r²SCAN+U predicts that Ra2VF6 [#14] has a magnetisation of 0.21 T.
r2SCAN predicts that Sc3VNi12 [#123] has a magnetisation of 0.062 T and a spin polarisation at Fermi level of -75 %.
r2SCAN predicts that UMn2 [Fd-3m] has a magnetisation of 0.69 T and a spin polarisation at Fermi level of -57 %.
r²SCAN+rVV10 predicts that Rb5Te2Cl2 [#64] has a magnetisation of 0.033 T.
r2SCAN predicts that MnAu5Zn4 [#123] has a magnetisation of 0.32 T and a spin polarisation at Fermi level of -12 %.
r2SCAN gives La6Co13Tl [#140] a magnetisation of 0.63 T and a spin polarisation at Fermi level of -22 %.
r2SCAN predicts that filled skutterudite YbCo4P12 has a magnetisation of 0.045 T and a spin polarisation at Fermi level of 18 %.
r²SCAN+U gives Mg30NiCoO32 [#123] a magnetisation of 0.020 T.
r2SCAN predicts that MnPd2Ag [#123] has a magnetisation of 0.87 T and a spin polarisation at Fermi level of -2 %.
r²SCAN+rVV10 gives Rb4Ce3US8 [#166] a magnetisation of 0.15 T.
r²SCAN+U predicts that CoMn4O8 [#166] has a magnetisation of 0.85 T.
r2SCAN gives Sc3Co [#71] a magnetisation of 0.019 T and a spin polarisation at Fermi level of 15 %.
r2SCAN gives LaNi4Au [#187] a magnetisation of 0.16 T and a spin polarisation at Fermi level of -53 %.
r2SCAN gives Ni2PtCu [#139] a magnetisation of 0.42 T and a spin polarisation at Fermi level of -59 %.
r2SCAN predicts that Ni12Al3Sn [P4/mmm] has a magnetisation of 0.19 T and a spin polarisation at Fermi level of -62 %.
r²SCAN+rVV10 gives K2Pd2NpSe4 [#12] a magnetisation of 0.15 T and a spin polarisation at Fermi level of 3 %.